DFT (PBEsol) predicts that Si diffusion along the coincidence interface between Ru (0001) and the N-terminated (111) face of TiN (16:13 coincidence cell, rotation angle 13.9°, TiN strained by 0.3% and 0.3%) (remark: the same calculation in r2SCAN missed its lab check; an idealized interface) has a total activation energy for diffusion along [21̄1̄0] of 3.51 eV, a total activation energy for diffusion along [011̄0] of 3.51 eV, an activation energy difference relative to bulk diffusion, along the easiest direction of -1.11 eV and a minimum Qgb plus segregation energy, relative to lattice diffusion of -1.73 eV.
r2SCAN meta-GGA predicts that Al diffusion along the coincidence interface of Rh(111) with Al-terminated α-Al2O3(0001) (matched at 3:1 surface cells, rotated by 30°, Al2O3 strained by -2.2% and -2.2%) (remark: this method missed its lab check; an idealized interface; the cell's two interfaces act on each other across the thin layer) has a total activation energy for diffusion along [1̄01] of 1.97 eV, a total activation energy for diffusion along [12̄1] of 1.97 eV, an activation energy difference relative to bulk diffusion, along the easiest direction of -1.50 eV and a minimum Qgb plus segregation energy, relative to lattice diffusion of -1.89 eV.
r2SCAN meta-GGA gives F interface diffusion at the Ir(111) ∥ TaN(0001) CSL interface (WC-type TaN, Ta termination) (16:13 coincidence cell, rotation angle 13.9°, TaN strained by 2.7% and 2.7%) (remark: this method missed its lab check; an idealized interface) a total activation energy for diffusion along [1̄01] of 3.75 eV and a total activation energy for diffusion along [12̄1] of 3.75 eV.
RPBE predicts that Ru diffusion along the Σ11 (113)[1-10] symmetric tilt grain boundary in fcc Rh (remark: the same calculation in r2SCAN missed its lab check; not relaxed in its magnetic state) has a total activation energy for diffusion along [332̄] of 3.32 eV, an activation energy difference relative to bulk diffusion, along the easiest direction of -1.35 eV and a minimum Qgb plus segregation energy, relative to lattice diffusion of -1.36 eV.
r2SCAN meta-GGA gives Cl hopping along the Ir/TiN coincidence interface (Ir(111) ∥ TiN(111), Ti-terminated) (16:13 coincidence cell, rotation angle 13.9°, TiN strained by 0.8% and 0.8%) (remark: this method missed its lab check; an idealized interface) a total activation energy for diffusion along [1̄01] of 3.83 eV, a total activation energy for diffusion along [12̄1] of 3.83 eV, an activation energy difference relative to bulk diffusion, along the easiest direction of 0.63 eV and a minimum Qgb plus segregation energy, relative to lattice diffusion of -1.53 eV.
DFT (PBEsol) gives Cl diffusion along the Σ7 (321)[-111] symmetric tilt grain boundary in fcc Cu (remark: the same calculation in r2SCAN missed its lab check) a total activation energy for diffusion along [1̄11] of 1.07 eV and a total activation energy for diffusion along [14̄5] of 1.07 eV.
RPBE predicts that Bi diffusion along the coincidence interface of Cu(111) with Si-terminated 3C-SiC(111) (matched at 13:9 surface cells, rotated by 13.9°, SiC strained by -1.4% and -1.4%) (remark: the same calculation in r2SCAN missed its lab check; an idealized interface) has a total activation energy for diffusion along [1̄01] of 1.46 eV, a total activation energy for diffusion along [12̄1] of 1.46 eV, an activation energy difference relative to bulk diffusion, along the easiest direction of 0.20 eV and a minimum Qgb plus segregation energy, relative to lattice diffusion of -0.42 eV.
DFT (PBEsol) predicts that Ti diffusion along the fcc-Al (001) Σ5 twist grain boundary (remark: the same calculation in r2SCAN missed its lab check; may depend on the cell's width) has a total activation energy for diffusion along [310] of 1.74 eV, an activation energy difference relative to bulk diffusion, along the easiest direction of -0.53 eV and a minimum Qgb plus segregation energy, relative to lattice diffusion of -0.75 eV.
r2SCAN meta-GGA predicts that N diffusion in bulk Ru (remark: this method missed its lab check) has an activation energy for diffusion (including any defect formation energy) of 1.01 eV.
r2SCAN meta-GGA gives P diffusion along the Σ3 (112)[1-10] symmetric tilt grain boundary in fcc Ir (remark: this method missed its lab check) a total activation energy for diffusion along [11̄0] of 1.16 eV, a total activation energy for diffusion along [111̄] of 2.63 eV, an activation energy difference relative to bulk diffusion, along the easiest direction of -0.97 eV and a minimum Qgb plus segregation energy, relative to lattice diffusion of -2.33 eV.
r2SCAN meta-GGA gives Mg interface diffusion at the Cu(111) ∥ TaN(0001) CSL interface (WC-type TaN, Ta termination) (4:3 coincidence cell, rotation angle 30°, TaN strained by -0.6% and -0.6%) (remark: this method missed its lab check; an idealized interface) a total activation energy for diffusion along [1̄01] of 1.20 eV, a total activation energy for diffusion along [12̄1] of 1.20 eV, an activation energy difference relative to bulk diffusion, along the easiest direction of -0.59 eV and a minimum Qgb plus segregation energy, relative to lattice diffusion of -0.62 eV.
DFT (PBEsol) gives C diffusion along the coincidence interface of Mo(110) with Si-terminated 3C-SiC(111) (matched at 6:5 surface cells, rotated by 19.5°, SiC strained by 2.3% and 0.2%) (remark: the same calculation in r2SCAN missed its lab check; an idealized interface) a total activation energy for diffusion along [1̄11] of 1.22 eV, a total activation energy for diffusion along [11̄2] of 1.87 eV, an activation energy difference relative to bulk diffusion, along the easiest direction of -0.12 eV and a minimum Qgb plus segregation energy, relative to lattice diffusion of -1.67 eV.
DFT (PBEsol) gives N diffusion along the coherent interface of Ir(111) with Ru(0001) (near-coincidence match 1:1, rotated through 0°, Ru layer strained in plane by 0.5% and 0.5%) (remark: the same calculation in r2SCAN missed its lab check; an idealized interface) a total activation energy for diffusion along [1̄01] of 1.57 eV, a total activation energy for diffusion along [12̄1] of 1.57 eV, an activation energy difference relative to bulk diffusion, along the easiest direction of -0.54 eV and a minimum Qgb plus segregation energy, relative to lattice diffusion of -1.32 eV.